Q: What does transition-state theory on r2SCAN+rVV10 with PBEsol's prefactor give for Pd adatom at a close-packed Rh(100) step (remark: this method missed its lab check on barriers; the program warned about an electronic state; the slab's magnetism may be an artefact; the prefactor is assumed, and may be tenfold off)?
A: The rate per path of descending the step by exchange (25 °C) is 2.3e-10 s⁻¹, the rate per path of descending the step by exchange (100 °C) is 6.5e-06 s⁻¹, the rate per path of descending the step by exchange (250 °C) is 0.75 s⁻¹ and the rate per path of descending the step by exchange (400 °C) is 480 s⁻¹.

Task: estimate the transition-state theory on RPBE with r2SCAN+rVV10's prefactor result for a single Mn atom adsorbed at the B step edge (triangular microfacet) of Ir(111) (remark: the same calculation in r2SCAN+rVV10 missed its lab check on barriers; the prefactor is assumed, and may be tenfold off).
Answer: rate per path of descending the step by exchange (25 °C) 0.0015 s⁻¹, rate per path of descending the step by exchange (100 °C) 1.7 s⁻¹, rate per path of descending the step by exchange (250 °C) 5200 s⁻¹ and rate per path of descending the step by exchange (400 °C) 440000 s⁻¹